Computed values

According to ωB97M-V//ωB97X-D3(BJ), the gas-phase protolysis WH2Cp2 + PH3 → WH2(PH2)Cp + CpH has an Eckart transmission coefficient for the highest-energy transition state at 100 °C of 1, an Eckart transmission coefficient for the highest-energy transition state at 200 °C of 1, an Eckart transmission coefficient for the highest-energy transition state at 300 °C of 1 and an Eckart transmission coefficient for the highest-energy transition state at 400 °C of 1.

According to ωB97M-V//ωB97X-D3(BJ), the silylation channel of the gas-phase RuF5 + SiHCl3 reaction leading to Ru(SiCl3)F4 + HF has an Eckart transmission coefficient for the highest-energy transition state at 100 °C of 4.2, an Eckart transmission coefficient for the highest-energy transition state at 200 °C of 2.2, an Eckart transmission coefficient for the highest-energy transition state at 300 °C of 1.7 and an Eckart transmission coefficient for the highest-energy transition state at 400 °C of 1.5.

According to ωB97M-V//ωB97X-D3(BJ), the formation of Hf(N(CH3)2)3(SiCl3) and HN(CH3)2 from Hf(N(CH3)2)4 and SiHCl3 in the gas phase has an Eckart transmission coefficient for the highest-energy transition state at 100 °C of 1, an Eckart transmission coefficient for the highest-energy transition state at 200 °C of 1, an Eckart transmission coefficient for the highest-energy transition state at 300 °C of 1 and an Eckart transmission coefficient for the highest-energy transition state at 400 °C of 1.

According to ωB97M-V//ωB97X-D3(BJ), the gas-phase reaction Hf(CH3O)(MeCp)2(CH3) + cyclo[CH2SiH2CH2SiH2] → Hf(CH2SiH2CH2SiH2(cyclo[CHCHCHCHC(CH3)]))(CH3O)(MeCp)(CH3) (second reactant: a molecular model of a carbosilane ring of two Si; surface modeled: a low-k organosilicate) (remark: another of the model's groups binds in the highest saddle, which may lie too low) has an Eckart transmission coefficient for the highest-energy transition state at 100 °C of 1, an Eckart transmission coefficient for the highest-energy transition state at 200 °C of 1, an Eckart transmission coefficient for the highest-energy transition state at 300 °C of 1 and an Eckart transmission coefficient for the highest-energy transition state at 400 °C of 1.

According to ωB97M-V//ωB97X-D3(BJ), the gas-phase formation of W(CH3S)F5 and HF from WF6 and CH3SH by protonolysis has an Eckart transmission coefficient for the highest-energy transition state at 100 °C of 1.2, an Eckart transmission coefficient for the highest-energy transition state at 200 °C of 1.1, an Eckart transmission coefficient for the highest-energy transition state at 300 °C of 1.1 and an Eckart transmission coefficient for the highest-energy transition state at 400 °C of 1.1.

At the ωB97M-V//ωB97X-D3(BJ) level, the gas-phase oxidative addition of HF to the acetylacetonate complex Rh(C2H4)2(acac), yielding the fluorine-bearing product RhH(C2H4)2(acac)F (acac: acetylacetonate) shows an Eckart transmission coefficient for the highest-energy transition state at 100 °C of 2.2, an Eckart transmission coefficient for the highest-energy transition state at 200 °C of 1.6, an Eckart transmission coefficient for the highest-energy transition state at 300 °C of 1.4 and an Eckart transmission coefficient for the highest-energy transition state at 400 °C of 1.2.

According to ωB97M-V//ωB97X-D3(BJ), the gas-phase ligand exchange Ir(EtCp)(CO)2 + Al(CH3)3 → Ir(CH3)(CO)2 + Al(EtCp)(CH3)2 has an Eckart transmission coefficient for the highest-energy transition state at 100 °C of 1, an Eckart transmission coefficient for the highest-energy transition state at 200 °C of 1, an Eckart transmission coefficient for the highest-energy transition state at 300 °C of 1 and an Eckart transmission coefficient for the highest-energy transition state at 400 °C of 1.

According to ωB97M-V//ωB97X-D3(BJ), the gas-phase ligand exchange GaH2(CH3) + AlH3 → GaH3 + AlH2(CH3) has an Eckart transmission coefficient for the highest-energy transition state at 100 °C of 1, an Eckart transmission coefficient for the highest-energy transition state at 200 °C of 1, an Eckart transmission coefficient for the highest-energy transition state at 300 °C of 1 and an Eckart transmission coefficient for the highest-energy transition state at 400 °C of 1.

According to ωB97M-V//ωB97X-D3(BJ), the gas-phase oxidative addition of CH3CH2I to RhH(CO)3 to form RhH(C2H5)I(CO)3 has an Eckart transmission coefficient for the highest-energy transition state at 100 °C of 1.2, an Eckart transmission coefficient for the highest-energy transition state at 200 °C of 1.1, an Eckart transmission coefficient for the highest-energy transition state at 300 °C of 1.1 and an Eckart transmission coefficient for the highest-energy transition state at 400 °C of 1.

According to ωB97M-V//ωB97X-D3(BJ), the silylation channel of the gas-phase HfI4 + SiH2Cl2 reaction leading to Hf(SiHCl2)I3 + HI has an Eckart transmission coefficient for the highest-energy transition state at 100 °C of 1.1, an Eckart transmission coefficient for the highest-energy transition state at 200 °C of 1, an Eckart transmission coefficient for the highest-energy transition state at 300 °C of 1 and an Eckart transmission coefficient for the highest-energy transition state at 400 °C of 1.

At the ωB97M-V//ωB97X-D3(BJ) level, the gas-phase ligand exchange GeCl3CH2CH3 + Zn(C2H5)2 → GeCl2(CH2CH3)2 + Zn(C2H5)Cl shows an Eckart transmission coefficient for the highest-energy transition state at 100 °C of 1, an Eckart transmission coefficient for the highest-energy transition state at 200 °C of 1, an Eckart transmission coefficient for the highest-energy transition state at 300 °C of 1 and an Eckart transmission coefficient for the highest-energy transition state at 400 °C of 1.

According to ωB97M-V//ωB97X-D3(BJ), the gas-phase abstraction Rh(MeCp)(chd) + O → Rh(cyclo[CH2CHCHCHCHCH])(MeCp) + OH (chd: 1,3-cyclohexadiene) has an Eckart transmission coefficient for the highest-energy transition state at 100 °C of 1, an Eckart transmission coefficient for the highest-energy transition state at 200 °C of 1, an Eckart transmission coefficient for the highest-energy transition state at 300 °C of 1 and an Eckart transmission coefficient for the highest-energy transition state at 400 °C of 1.

According to ωB97M-V//ωB97X-D3(BJ), the gas-phase oxidative addition of SiH2Cl2 to Mo(CH2CHCHCH2)2 to form Mo(CH2CHCHCH2)2(SiH2Cl)Cl has an Eckart tunneling correction factor for the highest transition state on the singlet pathway at 100 °C of 1, an Eckart tunneling correction factor for the highest transition state on the singlet pathway at 200 °C of 1, an Eckart tunneling correction factor for the highest transition state on the singlet pathway at 300 °C of 1 and an Eckart tunneling correction factor for the highest transition state on the singlet pathway at 400 °C of 1.

At the ωB97M-V//ωB97X-D3(BJ) level, the exchange reaction ReF6(g) + Al(C2H5)3(g) → Re(C2H5)F5(g) + Al(C2H5)2F(g) shows an Eckart transmission coefficient for the highest-energy transition state at 100 °C of 1, an Eckart transmission coefficient for the highest-energy transition state at 200 °C of 1, an Eckart transmission coefficient for the highest-energy transition state at 300 °C of 1 and an Eckart transmission coefficient for the highest-energy transition state at 400 °C of 1.

At the ωB97M-V//ωB97X-D3(BJ) level, the exchange reaction HfI4(g) + In(CH3)3(g) → Hf(CH3)I3(g) + In(CH3)2I(g) shows an Eckart transmission coefficient for the highest-energy transition state at 100 °C of 1, an Eckart transmission coefficient for the highest-energy transition state at 200 °C of 1, an Eckart transmission coefficient for the highest-energy transition state at 300 °C of 1 and an Eckart transmission coefficient for the highest-energy transition state at 400 °C of 1.

According to ωB97M-V//ωB97X-D3(BJ), the gas-phase protolysis Rh(MeCp)(chd) + N2H4 → Rh(NH2NH)(chd) + MeCpH (MeCpH: 1-methylcyclopentadiene, chd: 1,3-cyclohexadiene) has an Eckart transmission coefficient for the highest-energy transition state at 100 °C of 1.1, an Eckart transmission coefficient for the highest-energy transition state at 200 °C of 1.1, an Eckart transmission coefficient for the highest-energy transition state at 300 °C of 1 and an Eckart transmission coefficient for the highest-energy transition state at 400 °C of 1.